{"formula": "the reaction AlFI3* → AlFI2* + I* on Al-terminated D023-ZrAl3(110)", "xc": "harmonic transition-state theory on optB88-vdW//rev-vdW-DF2", "remark": "the same calculation in rev-vdW-DF2 missed its lab check on barriers", "base-10 logarithm of the forward reaction rate constant in s⁻¹ at 200 °C": 8.0, "base-10 logarithm of the forward reaction rate constant in s⁻¹ at 300 °C": 8.8, "base-10 logarithm of the forward reaction rate constant in s⁻¹ at 400 °C": 9.4, "lg(k_rev/s⁻¹) at 300 °C, site-normalised, unit coverages": -0.9}
{"formula": "conversion of surface-bound RhCl(PF3)2 and Al(CH3)2 into surface-bound Al(CH3)2Cl and Rh(PF3)2 on Rh(100)", "xc": "optB88-vdW//rev-vdW-DF2", "remark": "this method puts whole depositions too far uphill; a bond is so stretched that an adsorbate may be little more than its pieces; a ligand is bound by another atom than usual", "energy of reaction with all species adsorbed separately [eV]": -0.08}
{"formula": "Si2Cl6* → 2SiCl3* step on Si-terminated CoSi2(111) + 8.1 Cl/nm²", "case": "cell cross-section 1.12 nm^2", "xc": "r2SCAN+rVV10//rev-vdW-DF2", "remark": "the same calculation in rev-vdW-DF2 missed its lab check on clean surfaces' barriers; the surface itself rearranges; the barrier may be too high, as the path starts above the reactants' lowest state; the layer rearranges into a higher form than its reference, and a lower one may exist; only an estimate, as no saddle converged; further bonds break past the saddle", "reaction barrier measured from the adsorbed reactant [eV]": 6.16}
{"formula": "beta-Ga2O3", "sg": "C2/m, No. 12", "case": "Al interstitial (Al_i), defect charge +3, concentration 1e20 cm⁻³, carrier-phonon scattering not included", "xc": "PBEsol (partly with r2SCAN force constants) + T-matrix and Boltzmann transport", "remark": "the same calculation in r2SCAN missed its lab check on dopants that give free carriers; the defect's scattering is probably a little low; the longest shear waves are probably too slow", "average rate of phonon scattering by defects at 1 THz [ns⁻¹]": 1.7}